DFT results

According to GW (G₀W₀@r2SCAN), Pb6SSe3Te2 (Pmm2) has a calculated largest energy gap near the Fermi level of 0.649 eV and a calculated energy separation between the highest filled and lowest empty states of 0.649 eV.
According to B1WC, a neutral P-on-Al antisite (site 1 of 6) in Al6P3AsSb2 (P3m1) (48-atom cell) has a calculated largest energy gap near the Fermi level of 0.782 eV and a calculated energy separation between the highest filled and lowest empty states of 0.782 eV.
According to hybrid DFT (HSE06), Mo substituting for Ta in GdTaO4 (P2/c) (12.5% Mo) has a calculated largest energy gap near the Fermi level of 2.364 eV, a calculated energy separation between the highest filled and lowest empty states of 2.307 eV, a M_tot per cell of 57 μB and a largest local magnetic moment (spin contribution) of 6.943 μB.
According to hybrid DFT (HSE06), a Te-for-Ga substitution (Te_Ga) in chalcopyrite silver gallium diselenide (25% Te) has a calculated largest energy gap near the Fermi level of 0.802 eV, a calculated energy separation between the highest filled and lowest empty states of 0.802 eV, a M_tot per cell of 1 μB and a largest local magnetic moment (spin contribution) of 0.296 μB. As measured, undoped AgGaSe2 (I-42d) has a band gap of 1.8 eV.